Computed values

orthorhombic CaPt (Cmcm, no. 63) | r2SCAN meta-GGA | calculated density 8.56 g/cm³ | cohesive energy 4.82 eV per atom | total density of states (TDOS) at EF 0.132 per eV per atom
rhombohedral BeGaAsTe (R3m, no. 160) | r²SCAN+rVV10 | calculated density 5.19 g/cm³ | ΔE vs. competing phases 14 meV per atom | cohesive energy 3.56 eV per atom
monoclinic MnPdSb4 (P2/m, no. 10) | r2SCAN meta-GGA | calculated density 7.45 g/cm³ | ΔE vs. competing phases 29 meV per atom | cohesive energy 3.14 eV per atom | total density of states (TDOS) at EF 0.35 per eV per atom
orthorhombic LiZnScO3 (Pnma, no. 62) | r²SCAN+rVV10 | calculated density 4.71 g/cm³ | ΔE vs. competing phases 56 meV per atom | cohesive energy 5.36 eV per atom
tetragonal TiNb3O4 (I4/mmm, no. 139) | r2SCAN meta-GGA | calculated density 6.66 g/cm³ | ΔE vs. competing phases 11 meV per atom | cohesive energy 6.78 eV per atom | total density of states (TDOS) at EF 0.24 per eV per atom
rhombohedral Ti6Pt7Ge3As4 (R3, no. 146) | r2SCAN meta-GGA | calculated density 9.84 g/cm³ | ΔE vs. competing phases 46 meV per atom | cohesive energy 5.41 eV per atom
orthorhombic PmNiSi2 (Cmcm, no. 63) | r2SCAN meta-GGA | calculated density 6.39 g/cm³ | ΔE vs. competing phases -32 meV per atom | total density of states (TDOS) at EF 0.39 per eV per atom
Sr2Sb2O7 weberite | r2SCAN meta-GGA | calculated density 5.87 g/cm³ | ΔE vs. competing phases -52 meV per atom | cohesive energy 4.93 eV per atom
trigonal Hf20InC16Sb8 (P-3m1, no. 164) | r²SCAN+rVV10 | calculated density 10.48 g/cm³ | cohesive energy 7.18 eV per atom | total density of states (TDOS) at EF 0.157 per eV per atom
V4Ru2Pt3 (I4/mmm) | r2SCAN meta-GGA | calculated density 12.97 g/cm³ | ΔE vs. competing phases 130 meV per atom | cohesive energy 5.78 eV per atom | total density of states (TDOS) at EF 0.68 per eV per atom
NbTeSeBr2 (P-1) | r²SCAN+D4 | calculated density 5.32 g/cm³
hexagonal Ce3SbN (P6_3/mmc, no. 194) | r2SCAN meta-GGA | calculated density 7.68 g/cm³ | cohesive energy 5.06 eV per atom | total density of states (TDOS) at EF 1.19 per eV per atom
trigonal LiNi16IrO18 (P312, no. 149) | r²SCAN+U | calculated density 7.15 g/cm³ | ΔE vs. competing phases 33 meV per atom
tetragonal RbGaGe4Se10 (I-4, no. 82) | r²SCAN+rVV10 | calculated density 3.60 g/cm³ | ΔE vs. competing phases 52 meV per atom | cohesive energy 3.42 eV per atom
cubic FeCoBe4 (F-43m, no. 216) | r2SCAN meta-GGA | calculated density 4.86 g/cm³ | ΔE vs. competing phases 2 meV per atom | cohesive energy 4.32 eV per atom | total density of states (TDOS) at EF 0.35 per eV per atom
monoclinic Pb7Al16CrSe16S16 (P2, no. 3) | HSEsol | calculated density 4.61 g/cm³